{"formula": "triclinic C18H12N2O2", "sg": "P-1", "xc": "DFT-LDA", "remark": "doubtful: it includes the strain energy of another functional's geometry", "ΔH_f [eV per atom]": -0.17}
{"formula": "tetragonal Ti3Pd5", "sg": "P4/mmm", "case": "under uniaxial strain of +2.4% in the [100] direction", "xc": "r²SCAN", "V/N [Å³ per atom]": 15.4}
{"formula": "trigonal Sn4GeSi3", "sg": "P3m1", "xc": "DFT-LDA", "density of states N(E) averaged over approximately E_F ± 0.2 eV [states/eV per atom]": 0.260}
{"formula": "tetragonal LaCrCl2F4", "sg": "I4/mmm", "case": "↑↓↑↓ spin stacking of (101) planes", "xc": "PBE0", "calculated E_gap [eV]": 5.23}
{"formula": "orthorhombic RhAuCu4", "sg": "Pmmm", "case": "ε_biax = -3% in the (001) plane", "xc": "GGA-PBEsol", "density of states N(E) averaged over approximately E_F ± 0.2 eV [states/eV per atom]": 0.684, "E(ε) − E(0) [meV atom⁻¹]": 12.28, "mean in-plane stress (negative in compression) [GPa]": -4.912}
{"formula": "face-centered cubic argon", "xc": "HSE06+BSE", "ground-state direct-exciton binding energy [eV]": 2.460, "first bright exciton energy E_X [eV]": 7.738, "n at 589 nm including e–h interaction": 1.397, "observed": "exciton binding energy 2.36 eV (fcc, Wannier series Rydberg, fitted for n >= 2), refractive index 1.29 (solid, at 488 nm, 60 K)"}
{"formula": "hexagonal PuAu5", "sg": "P6/mmm", "xc": "DFT-LDA", "V/N [Å³ per atom]": 19.5}
{"formula": "monoclinic TaV2Rh3Ni6", "sg": "C2/m", "case": "ε_biax = +4.5% in the (100) plane", "xc": "r²SCAN", "longest Ta–neighbour distance in the first coordination sphere [Å]": 2.709, "(100) out-of-plane strain [%]": -3.086}
{"formula": "tetragonal Sc3CoAg2", "sg": "P4/mmm", "xc": "GGA-PBEsol", "magnetization M [μB per atom]": 0.07}
{"formula": "Sn2GeSi5", "sg": "Cmm2", "xc": "SevenNet-0 (machine-learned potential)", "V/N [Å³ per atom]": 23.9}
{"formula": "KAgCl3", "sg": "C2/c", "xc": "r²SCAN", "ρ [g/cm3]": 3.040, "mean nearest-neighbor separation [Å]": 2.528, "a-axis lattice constant [Å]": 15.65, "lattice parameter b [Å]": 4.264, "length of lattice vector c [Å]": 9.879, "β (conventional cell) [°]": 122.9}
{"formula": "tetragonal SrCaHf2O6", "sg": "I-42m", "xc": "r²SCAN", "reciprocal of the direction-averaged inverse hole effective mass [m_0]": 1.095}
{"formula": "rhombohedral LaAgSeTe", "sg": "R-3m", "xc": "r²SCAN", "remark": "doubtful: it includes the strain energy of another functional's geometry", "ΔH_f [eV per atom]": -1.38}
{"formula": "orthorhombic Ti2Al7", "sg": "Fmmm", "xc": "r²SCAN", "V/N [Å³ per atom]": 15.9}
{"formula": "CoPtGeSi", "sg": "Pmc21", "case": "+1.8% shear strain between [001] and [100]", "xc": "GGA-PBEsol", "density of states N(E) averaged over approximately E_F ± 0.2 eV [states/eV per atom]": 0.244, "E(ε) − E(0) [meV atom⁻¹]": 1.578, "tangential stress [GPa]": 2.048}
{"formula": "rhombohedral BaAg2Ga", "sg": "R-3m", "xc": "PET-OMAD-S (machine-learned potential)", "remark": "without LO-TO splitting", "highest-frequency Γ mode without LO–TO splitting [cm⁻¹]": 162}